DFT results

MgCd2Te3 (No. 9), Te-on-Cd antisite, site 4a at 0.0 0.42 0.0, in the growth that favours it most; r²SCAN+rVV10 with HSE06 band edges; formation energy with Fermi level in mid gap: 1.76 eV
Hf3ZrO8 (No. 1), neutral Zr vacancy, Zr-rich; DFT (r2SCAN); unrelaxed formation energy: 18.51 eV; change of net moment: 2 μB
Cu2MgTiS4 (No. 121), Zn incorporated on the Cu sublattice; r²SCAN with HSE06 band edges (remark: further charges may be stable); unpaired electrons (charge +1): 0.00; unpaired electrons (charge 0): 1
Cd3SeS2 (No. 43), S-on-Cd antisite, site 16b at 0.01 0.08 0.5, in the growth that favours it most; r²SCAN+rVV10 with HSE06 band edges; formation energy with Fermi level at valence band top (charge +2): 1.39 eV; formation energy with Fermi level at valence band top (charge +1): 1.62 eV; formation energy with Fermi level at valence band top (charge 0): 2.15 eV; formation energy with Fermi level at valence band top (charge -1): 3.62 eV; formation energy with Fermi level at valence band top (charge -2): 5.37 eV
SrBe2N2 (I4/mcm), S on N's site, in the growth that favours it most; r²SCAN with HSE06 band edges; formation energy with Fermi level at valence band top (charge +1): 0.97 eV; formation energy with Fermi level at valence band top (charge 0): 3.99 eV
LiCuO (No. 139), self-localized electron; DFT (r2SCAN) (remark: no self-trapped carrier was found); trapping energy: 0.00 eV
C10H12CdN4O4 (No. 2), (01-1) facet, H-terminated, with H (out of CONH), C, H, CO (out of C3O), O (out of CONH), H, Cd and N beneath, from the bulk band edges; r²SCAN+rVV10; electron affinity: 1.78 eV
Sc2Pt2In (P4/mbm), (110) surface, ending in half a plane of In over Sc; DFT (r2SCAN); work function: 4.07 eV
FePS (No. 14), (001) facet, P-terminated, with S beneath; DFT (r2SCAN); work function: 5.03 eV
CuB4O7 (Cmcm), (010) surface, ending in O over 2 B (out of B2O4), Cu, 4 O (out of B2O4) and 2 O, from the bulk band edges; DFT (r2SCAN); ionization potential: 6.54 eV
Sr2TmTaO6 (P21/c), (001) surface, ending in 2 O over TmTa, from the bulk band edges; hybrid DFT (HSE06) (remark: 4f levels left out); ionization potential: 6.71 eV
zinc-blende GeSi (F-43m), Y on Ge's site; r²SCAN with HSE06 band edges; unpaired electrons (charge +1): 0.00; unpaired electrons (charge 0): 1; unpaired electrons (charge -1): 0.00